DFT results

## O10Sn2Ti3 (Cmm2), V_Sn (q = 0), Wyckoff position 2b (0, 0.5, 0.49), in the Sn-rich limit
DFT (r2SCAN) results
defect formation energy: 9.5 eV

## dimolybdenum carbide (Mo2C) (P-31m), V_Mo (q = 0), under molybdenum-rich conditions
DFT (r2SCAN) results
defect formation energy: 2.2 eV

## Ba2MgSi2O7 (P-421m), neutral Mg vacancy, Mg-rich
DFT (r2SCAN) results
defect formation energy: 10.4 eV

## CoInSc2 (P4/mmm), V_In (q = 0), under indium-rich conditions
DFT (r2SCAN) results
defect formation energy: 2.0 eV

## HgZnTe2 (I-42d), neutral Te vacancy, Te-rich
r2SCAN+rVV10 results
remark: ends as Hg on Te's site beside a vacancy of Hg
defect formation energy: 1.9 eV

## silver indium tungstate (AgInW2O8) (P2/c), V_Ag (q = 0), under silver-rich conditions
DFT (r2SCAN) results
defect formation energy: 1.3 eV

## cesium tetrafluoroaluminate (CsAlF4) (P-62m), V_Al (q = 0), under aluminum-rich conditions
DFT (r2SCAN) results
defect formation energy: 17.3 eV

## Al3FeSi2 (Pbcn), V_Al (q = 0), under aluminum-rich conditions, 8d position at fractional coordinates 0.14, 0.37, 0.14
DFT (r2SCAN) results
defect formation energy: 1.2 eV

## CoNiSi (Pnma), V_Si (q = 0), under silicon-rich conditions
DFT (r2SCAN) results
defect formation energy: 2.6 eV

## MgPd5Sc4 (P4/mmm), V_Mg (q = 0), under magnesium-rich conditions
DFT (r2SCAN) results
defect formation energy: 2.0 eV

## As8Se3 (R-3m), V_As (q = 0), As-rich growth conditions, 6c site at fractional coordinates (0, 0, 0.36)
r2SCAN+rVV10 results
defect formation energy: -0.4 eV

## Cr2PdTe4 (Fd-3m), V_Pd (q = 0), under palladium-rich conditions
r2SCAN+rVV10 results
defect formation energy: 0.5 eV

## NNb3Zn3 (Fd-3m), V_N (q = 0), under nitrogen-rich conditions
DFT (r2SCAN) results
defect formation energy: 3.6 eV

## Zn2SnSiP4 (I-4), neutral Sn vacancy, Sn-rich
DFT (r2SCAN) results
remark: ends as P on Sn's site beside a vacancy of P
defect formation energy: 2.9 eV

## Co2ScZr6 (Immm), V_Sc (q = 0), 2a site (0, 0, 0), Sc-rich conditions
DFT (r2SCAN) results
defect formation energy: 1.1 eV

## NTi3Zn3 (Fd-3m), V_Zn (q = 0), Zn-rich growth conditions, 16c site at fractional coordinates (0, 0, 0)
DFT (r2SCAN) results
defect formation energy: 1.7 eV